Computed values

Sn2Si4C3Ge3 in Pm, neutral Ge vacancy (site 2 of 3), 24-atom cell, from the pure elements
functional: PET-MAD-S 1.6 (machine-learned potential)
formation energy: 0.3 eV

Zr3PdNiCuAl3 in P-6, neutral Zr vacancy, 27-atom cell, from the pure elements
functional: PBEsol
formation energy: 3.5 eV

tetragonal TiMo<sub>2</sub>Al<sub>2</sub> in P4/mbm, tetragonal, point defect B<sub>i</sub><sup>×</sup>, 30-atom cell, chemical potentials of the pure elements
functional: PBEsol
formation energy: 0.0 eV

orthorhombic Pb<sub>5</sub>S<sub>3</sub>SeTe in Imm2, orthorhombic, point defect Se<sub>i</sub><sup>×</sup>, 30-atom cell, chemical potentials of the pure elements
functional: PBEsol
formation energy: 1.2 eV

Pt6Cu5As in Immm, neutral Pt-on-Cu antisite (site 1 of 3), 36-atom cell, from the pure elements
functional: LDA
remark: doubtful: it includes the strain energy of another functional's geometry
formation energy: 0.0 eV

monoclinic W<sub>3</sub>MoGe<sub>2</sub>Si<sub>6</sub> in Pm, monoclinic, point defect Vac<sub>Si</sub><sup>×</sup> (next to 4 Ge, 1 Mo, 1 Si and 4 W), 24-atom cell, chemical potentials of the pure elements
functional: r2SCAN
formation energy: 2.2 eV

rhombohedral Sc<sub>3</sub>Rh<sub>4</sub>Ga in R-3m, rhombohedral, point defect Vac<sub>Ga</sub><sup>×</sup>, 32-atom cell, chemical potentials of the pure elements
functional: SevenNet-l3i5 (machine-learned potential)
formation energy: 2.6 eV

hexagonal Au<sub>6</sub>AgSn in P-6m2, hexagonal, point defect Vac<sub>Au</sub><sup>×</sup> (site 2 of 2), 24-atom cell, chemical potentials of the pure elements
functional: PET-MAD-S 1.6 (machine-learned potential)
formation energy: 0.3 eV

monoclinic Rh<sub>3</sub>IrGe<sub>4</sub> in Pm, monoclinic, point defect Rh<sub>Ge</sub><sup>×</sup> (site 4 of 4), 32-atom cell, chemical potentials of the pure elements
functional: PET-OMAD-S (machine-learned potential)
formation energy: 2.8 eV

monoclinic Sr<sub>2</sub>Ru<sub>3</sub>O<sub>8</sub> in C2/m, monoclinic, point defect Vac<sub>Ru</sub><sup>×</sup> (site 2 of 2), 26-atom cell, chemical potentials of the pure elements
functional: PET-OMat-S (machine-learned potential)
formation energy: 1.1 eV

hexagonal ordered Hf<sub>0.5</sub>Ti<sub>0.5</sub>N in P6<sub>3</sub>/mmc, hexagonal, point defect Vac<sub>Hf</sub><sup>×</sup>, 32-atom cell, chemical potentials of the pure elements
functional: LAK
remark: doubtful: it includes the strain energy of another functional's geometry
formation energy: 3.3 eV

rhombohedral Y<sub>8</sub>Si<sub>3</sub>PTe<sub>4</sub> in R-3m, rhombohedral, point defect Te<sub>Si</sub><sup>×</sup>, 32-atom cell, chemical potentials of the pure elements
functional: r2SCAN
formation energy: -1.4 eV

Cd4Zn3Te7 in Imm2, neutral Cd vacancy (site 3 of 4), 28-atom cell, from the pure elements
functional: r2SCAN
formation energy: 2.8 eV

monoclinic K<sub>2</sub>S<sub>2</sub>O<sub>5</sub> in P2<sub>1</sub>/m, monoclinic, point defect Vac<sub>S</sub><sup>×</sup> (next to 2 O), 36-atom cell, chemical potentials of the pure elements
functional: SevenNet-0 (machine-learned potential)
formation energy: 3.3 eV

In7P5Sb2 in R3m, neutral In vacancy (site 2 of 7), 42-atom cell, from the pure elements
functional: MACE-MPA-0 (machine-learned potential)
formation energy: 3.1 eV

Ti6Ge2Si in P31m, neutral Ti-on-Ge antisite, 54-atom cell, from the pure elements
functional: r2SCAN
formation energy: 3.3 eV

monoclinic SnGe<sub>7</sub>Se<sub>7</sub>Te in Pm, monoclinic, point defect Vac<sub>Ge</sub><sup>×</sup> (site 3 of 7), 32-atom cell, chemical potentials of the pure elements
functional: LDA
remark: doubtful: the cells may differ in a second way, such as a distortion that only some of them made, so their differences needn't come from the stated change
formation energy: 0.6 eV

monoclinic PdSnSe<sub>4</sub> in C2/m, monoclinic, point defect Sn<sub>Se</sub><sup>×</sup> (next to 1 Pd and 2 Sn), 36-atom cell, chemical potentials of the pure elements
functional: PET-MAD-S 1.6+D3(BJ) (machine-learned potential)
formation energy: 0.6 eV

cubic Cu<sub>6</sub>BiO<sub>8</sub> in Fm-3m, cubic, point defect O<sub>i</sub><sup>×</sup>, 30-atom cell, chemical potentials of the pure elements
functional: HSE06
remark: doubtful: it includes the strain energy of another functional's geometry
formation energy: 1.5 eV

rhombohedral NaLiSn<sub>2</sub>Br<sub>6</sub> in R3, rhombohedral, point defect Na<sub>Sn</sub><sup>×</sup> (site 1 of 2), 30-atom cell, chemical potentials of the pure elements
functional: mBEEF
remark: doubtful: it includes the strain energy of another functional's geometry
formation energy: -1.4 eV

orthorhombic TiW<sub>2</sub>MoAl<sub>12</sub> in Pmm2, orthorhombic, point defect Vac<sub>W</sub><sup>×</sup> (site 2 of 2), 32-atom cell, chemical potentials of the pure elements
functional: PBEsol
formation energy: 0.7 eV

orthorhombic Y<sub>3</sub>Ru<sub>2</sub>Al<sub>9</sub> in Immm, orthorhombic, point defect Vac<sub>Al</sub><sup>×</sup> (10-fold site), 42-atom cell, chemical potentials of the pure elements
functional: PBEsol
formation energy: 2.0 eV

monoclinic HfTi<sub>2</sub>GeO<sub>8</sub> in Pm, monoclinic, point defect H<sub>i</sub><sup>×</sup>, 24-atom cell, chemical potentials of the pure elements
functional: HSE06
remark: doubtful: it includes the strain energy of another functional's geometry
formation energy: 1.3 eV

tetragonal ScZnGa<sub>5</sub> in P4/mmm, tetragonal, point defect Vac<sub>Zn</sub><sup>×</sup>, 28-atom cell, chemical potentials of the pure elements
functional: HSE06
remark: doubtful: it includes the strain energy of another functional's geometry
formation energy: -0.7 eV

tetragonal Hf<sub>2</sub>MoGa<sub>5</sub> in I4/mmm, tetragonal, point defect Vac<sub>Mo</sub><sup>×</sup>, 32-atom cell, chemical potentials of the pure elements
functional: SOGGA11
remark: doubtful: it includes the strain energy of another functional's geometry
formation energy: -0.3 eV

monoclinic Mg<sub>3</sub>IrZn<sub>8</sub> in Cm, monoclinic, point defect Vac<sub>Zn</sub><sup>×</sup> (site 3 of 4), 36-atom cell, chemical potentials of the pure elements
functional: r2SCAN+SOC
remark: doubtful: it includes the strain energy of another functional's geometry
formation energy: 0.2 eV

tetragonal Zr<sub>3</sub>Ge<sub>2</sub> in P4/mbm, tetragonal, point defect Vac<sub>Ge</sub><sup>×</sup>, Zr-rich case, periodic cell with 30 atoms
functional: HSE06
remark: doubtful: it includes the strain energy of another functional's geometry
formation energy: 1.4 eV

CoPTe in Pmn21, neutral Te-on-P antisite, 24-atom cell, from the pure elements
functional: r2SCAN+rVV10
remark: doubtful: it includes the strain energy of another functional's geometry
formation energy: 1.0 eV

ZrAu6Ag in C2/m, neutral Zr vacancy, 32-atom cell, from the pure elements
functional: HSE06
remark: doubtful: it includes the strain energy of another functional's geometry
formation energy: 2.8 eV

rhombohedral Sn<sub>3</sub>Ge<sub>2</sub>SiN<sub>8</sub> in R3m, rhombohedral, point defect Vac<sub>N</sub><sup>×</sup> (site 3 of 4), 56-atom cell, chemical potentials of the pure elements
functional: PBEsol
formation energy: 2.0 eV

triclinic KGeCl<sub>3</sub> in P-1, triclinic, point defect Ge<sub>i</sub><sup>×</sup>, 30-atom cell, chemical potentials of the pure elements
functional: r2SCAN
formation energy: 2.3 eV

cubic MgCu<sub>6</sub>O<sub>8</sub> in Fm-3m, cubic, point defect Mg<sub>i</sub><sup>×</sup>, 30-atom cell, chemical potentials of the pure elements
functional: HSE06
remark: doubtful: it includes the strain energy of another functional's geometry
formation energy: -1.6 eV